Simulation summary

At the HSE06 (VASP, on relaxed structures, arrangements: 3) level, S hopping along Si¹⁺-O-Si⁴⁺ at a Si(110)/SiO2 interface, model C (across 10: Si-O-Si 135°) shows a formation energy with the atom's chemical potential taken in crystalline Si of 0.91 eV.

At the CCSD(T) at the basis limit level, SnHF insertion into H₃Si-AsH₂ shows an activation barrier for insertion of 77.45 kJ mol⁻¹ and a reaction energy ΔE of -81.50 kJ mol⁻¹.